Calculated properties

OH-terminated α-quartz SiO2(0001) (geminal silanols, 9.7 OH/nm²), etch step (*O)Si(OH)3 + H2O(g) → *OH + Si(OH)4(g) (H2O breaking the last Si-O back bond; once the site has reacted with 1 H2O), 1.44 nm² supercell; rev-vdW-DF2//r²SCAN+rVV10 (remark: r2SCAN+rVV10 missed its lab check on barriers; a higher saddle may lie on the way); activation barrier (from the adsorbed state): 1.35 eV; transition-state energy (relative to the separated reactants): 0.71 eV; reverse barrier (from the adsorbed products): 1.06 eV
chlorine-passivated Si(100)-2×1 surface with one chlorine atom on each dimer atom, etch step (*Si)2(*SiCl)SiCl + H2O(g) → (*Si)2(*SiCl)Si(OH) + HCl(g) (H2O replacing Cl), 1.18 nm² supercell; r²SCAN+rVV10 (remark: this method missed its lab check on barriers); activation barrier (from the adsorbed state): 0.84 eV; transition-state energy (relative to the separated reactants): 0.45 eV; reverse barrier (from the adsorbed products): 0.34 eV; overall barrier (largest rise from any state to a later one, desorption included): 0.84 eV